According to DFT-r2SCAN, SrCe4O9 (I-4) has a density of 6.33 g/cm³, an energy above competing phases of 50 meV/atom and a cohesive energy of 6.66 eV/atom.
At the DFT-r2SCAN level, intermetallic Ti$_{3}$ReCu (I4mm, #107) shows a shear modulus of 61.4 GPa and a Young's modulus of 163 GPa.
According to DFT-r2SCAN, ice IX (H$_{2}$O) has an electronic permittivity by r2SCAN of 2.00. Experimentally, H2O (ice, P63/mmc) has an electronic permittivity of 1.72 (optical value).
According to DFT-PBE, Cs2TeOF4 (Cmcm) has a magnetic moment of 0.00 μB per atom.
At the r²SCAN+rVV10 level, Ag$_{3}$TeBr (R32, #155) shows a calculated least direct gap of 1.02 eV.
At the DFT-r2SCAN level, the lanthanum lutetium aluminum oxide LaLuAl$_{2}$O$_{6}$ (R3, #146) shows a volume of 10.5 Å³ per atom.
At the r²SCAN+U level, BaFeBO4 (P63) shows a largest atomic moment of 3.74 μB, a magnetisation of 0.00 T and a lead of parallel spins over the best other order of -13 meV per magnetic atom.
At the DFT-HSE06 level, the rubidium radium niobium oxide RbRa$_{2}$Nb$_{3}$O$_{10}$ (Cm, #8) shows a formation energy of -2.77 eV per atom.
According to DFT-r2SCAN, the cesium manganese fluoride CsMnF$_{4}$ (P4/mbm, #127) (remark: the magnetic order is undecided) has a largest atomic moment of 3.25 μB, a magnetisation of 0.46 T and a lead of parallel spins over the best other order of 0.0 meV per magnetic atom. In the lab, CsMnF4 (phase not stated) shows an ordered moment of 4.04 μB (for Mn, 2.2 K, neutron powder diffraction).
At the DFT-PBE level, Mn3FeSb4 (P-3m1) shows a formation energy of 0.01 eV per atom.
At the r²SCAN linear response, mean field level, the potassium iron oxide KFeO$_{2}$ (Pna2$_{1}$, #33) (transition: Néel) shows a mean-field Néel temperature by linear response of 1549 K.
According to DFT-r2SCAN, the zirconium antimonide Zr$_{5}$Sb$_{3}$ (P6$_{3}$/mcm, #193) has a largest atomic moment of 0.21 μB, a magnetisation of 0.08 T, a size of the spin polarisation at Fermi level of 21 % and a lead of parallel spins over the best other order of 1 meV per magnetic atom.